DFT results

Q: What does PBEsol on HSE06 geometries give for a defect pair of a missing N atom and a Mg dopant on an Al site in wurtzite AlN in P6₃mc (charge -1, spin 1/2, about Cs symmetry, nucleus: Al with 3 N at 1.90 Å, with the most spin) (remark: the isotropic part lacks core polarization)?
A: The a_iso(²⁷Al) is 374 MHz and the b(²⁷Al) = (A_∥ − A_iso)/2 is 23.8 MHz.

Task: estimate the PBEsol on HSE06 geometries result for a defect pair of a Ge dopant on an Al site and a Ca dopant on an Al site in α-Al₂O₃ in R3̄c (charge +2, spin 1, about C1 symmetry, nucleus: Al with 6 O at 1.80 to 2.19 Å, 2.19 Å from the atom with the most spin) (remark: the isotropic part lacks core polarization).
Answer: a_iso(²⁷Al) -6.85 MHz and b(²⁷Al) = (A_∥ − A_iso)/2 0.08 MHz